First-principles data

| formula | space group | theory | result |
|---|---|---|---|
| Ga(NO2)(NO3)4 | I-4 | r²SCAN+rVV10 shifted to the HSE06 gap | RI (long-wavelength limit) 1.66; clamped-ion dielectric permittivity ε(∞) 2.76; RI at 589 nm 1.69; double refraction at long wavelengths 0.040; birefringence at 589 nm 0.044; constringence 35 |
| Li2YInBr6 | R3 | r²SCAN+rVV10 shifted to the HSE06 gap | RI (long-wavelength limit) 1.97; clamped-ion dielectric permittivity ε(∞) 3.90; RI at 589 nm 2.05; double refraction at long wavelengths 0.023; birefringence at 589 nm 0.023; constringence 18 |
| rubidium gold oxide RbAuO2 | Cmcm, no. 63 | HSE06 | computed energy gap 3.3 eV |
| intermetallic Ag5InGa2 | Immm, no. 71 | r2SCAN | average QTAIM atomic volume of Ag 18.1 Å³; average QTAIM atomic volume of In 20.4 Å³; average QTAIM atomic volume of Ga 16.1 Å³ |
| Be1 In2 Po4 | I-4, no. 82 | r²SCAN+rVV10 | ab-plane hole mass 0.36 m_e; mh* along c 0.46 m_e |
| Pt3Sn2Ge2 | C2/m | r2SCAN | width of the photon-energy range with hyperbolic dispersion 0.00 eV; avg. Im ε_inter for λ from 800 to 2500 nm 44 |
| platinum niobium selenide PtNb8Se20 | C2/m, no. 12 | r²SCAN+rVV10 | computed SOC-corrected band gap 0.00 eV |
| strontium uranium molybdenum oxide SrUMoO6 | C2/c, no. 15 | r²SCAN+U | V/N 15 Å³ per atom |